{"compound": "bond scission in C₂H₆* yielding C₂H₅* + H* on Si-terminated HfSi(210) (axes chosen so that b < c < a)", "method": "rev-vdW-DF2", "remark": "not checked against measurements", "ΔEr (each adsorbed species calculated separately) [eV]": 0.60}
{"compound": "non-crystalline In–Ga–Zn oxide with [In]:[Ga]:[Zn] = 4:1:1", "system": "In atom (bonded to 6 O; to 5 O without the defect; 2.67 Å from the defect) at interstitial H (charge +1; as a hydroxyl; nearest metals Ga at 2.7 Å, In at 2.7 Å, In at 2.8 Å, In at 2.9 Å and In at 3.0 Å)", "method": "r2SCAN", "remark": "such values missed their lab check, which had only other elements; a learned potential made the glass; includes a lasting rearrangement of the glass", "¹¹⁵In nuclear quadrupole coupling constant (C_Q) [MHz]": 238, "η (EFG)": 0.24}
{"compound": "amorphous In-Zn oxide (In:Zn = 2:1)", "system": "O atom (bonded to 2 In and 1 Zn at 1.95 to 2.09 Å), defect-free, quenched sample 5", "method": "r2SCAN with semicore states", "remark": "such values missed their lab check; a learned potential made the glass", "¹⁷O quadrupolar coupling constant C_Q [MHz]": 5.01}
{"compound": "beta-Si3N4", "space_group": "P63/m", "system": "Ge on Si's site next to Hf on Si's site, charge -1, spin 1/2, about C1 symmetry, nucleus: Si with 4 N at 1.72 to 1.74 Å, 4.61 Å from the atom with the most spin", "method": "PBEsol on HSE06 geometries", "remark": "this charge is never the stable one", "net spin within the atom's Voronoi cell [electrons]": 0.021}
{"compound": "added Pt atom in a-Si₂N₂O", "system": "charge +3, Fermi level at mid-gap, mean over cells' lowest sites", "method": "PBEsol on r2SCAN geometries", "remark": "not checked against measurements; a learned potential made the glass; charge or spin leaves the guest in some cells; the guest binds to a flaw of the glass in some cells", "E_sol (ref. bulk Pt) [eV]": 7.96, "solution energy relative to a free Pt atom [eV]": 1.55}
{"compound": "an O vacancy with added NH near the interface of amorphous La2O3 on amorphous SiO2", "system": "0.5 Å into the amorphous La2O3 from interface 1", "method": "r2SCAN", "remark": "one site in one model; shallow levels aren't counted; the passivant doesn't stay bonded at the defect; includes a wider rearrangement of the stack; its depth differs with its charge", "stable charge state at the VBM of amorphous La₂O₃ [e]": 5, "defect charge state with the Fermi level at the conduction band edge of amorphous La₂O₃ [e]": -2}
{"compound": "Pd diffusing along the (11-22)[1-100] STGB of hcp Ru", "method": "r2SCAN", "remark": "this method missed its lab check", "activation energy for migration of the Pd–vacancy pair on Ru sites along [1-100] [eV]": 2.16, "activation energy for migration of the Pd–vacancy pair on Ru sites along [11-2-3] [eV]": 1.39}
{"compound": "monolayer of WS2", "system": "one impact of a neutral 25 eV H atom, incident along the normal, on a line that passes 0.49 Å from S at the top and 1.42 Å from W 1.6 Å below the top, slab at 0 K, at the moment of the greatest force on the projectile", "method": "r2SCAN molecular dynamics", "remark": "the pseudopotentials make the closest collision's repulsion too low; one trajectory, not a mean", "F_net on the projectile [eV/Å]": 120.7, "projectile–nearest S distance [Å]": 0.68, "depth of the projectile relative to the highest host atom (positive below, negative above) [Å]": -0.01, "E_kin of the projectile [eV]": 0.30}
{"compound": "reaction Ir(C2H4)2(acac)* + O* → Ir(CH3C(O)CC(CH3)O)(C2H4)2* + OH* on Ir(111) precovered with 7.4 O per nm²", "system": "1.61 nm² cell, acac: acetylacetonate", "method": "rev-vdW-DF2", "remark": "this method missed its lab check on clean surfaces' barriers", "barrier height from the separately adsorbed reactants [eV]": 1.37}
{"compound": "wurtzite AlN", "space_group": "P63mc", "system": "Zn on Al's site next to interstitial H, net spin 0 μB at charge 0 and 1 μB at charge -1, in a metastable form at charge 0", "method": "r2SCAN", "remark": "one charge is never the lowest (negative U); one vibration describes it poorly; from an extrapolated curve; such values missed their lab check", "Huang-Rhys parameter for charge state -1, from the relaxed geometry of charge state 0": 99}
{"compound": "anatase TiO₂", "system": "defect pair of a N-on-O substitution and a N-on-O substitution (N(O)–N(O)), charge +1, spin 1/2, about Cs symmetry, nucleus: N with 1 N at 1.31 Å and 2 Ti at 1.90 to 1.93 Å, part of the defect, 1.31 Å from the atom with the most spin", "method": "DD-PBE0 on HSE06 geometries", "remark": "this charge is never the stable one", "¹⁴N Fermi contact hyperfine constant [MHz]": 8.57, "¹⁴N anisotropic hyperfine constant b (A∥ = a + 2b) [MHz]": 15.8, "¹⁴N NQCC [MHz]": -2.89, "net spin within the atom's Voronoi cell [electrons]": 0.304}
{"compound": "GaP (gallium phosphide)", "system": "interstitial Zn (Znᵢ), in the lowest form on its migration path", "method": "r2SCAN", "remark": "not checked against measurements", "trace of the relaxation volume tensor for q = +2, EF at the VBM [Å^3]": 17.0, "relaxation volume at charge +2, Fermi level at the bottom of the conduction band [Å^3]": 10.9}